harmonic transition-state theory on RPBE//rev-vdW-DF2 predicts that the reaction Rh(MeCp)(chd)* → Rh(MeCp)* + chd* on Rh(211) precovered with 11.2 H per nm² (1.78 nm² cell, chd: 1,3-cyclohexadiene) (remark: an adsorbate's ring lies on the surface, and has nearly left its metal; DFT didn't follow the whole path; an earlier saddle may be higher; may be too fast, as any rise to the separated fragments isn't counted; the reactant is unbound in this method, so this means little) has a log10 of the forward rate constant in s⁻¹ (200 °C) of 3.3, a log10 of the forward rate constant in s⁻¹ (300 °C) of 4.9 and a log10 of the forward rate constant in s⁻¹ (400 °C) of 6.0.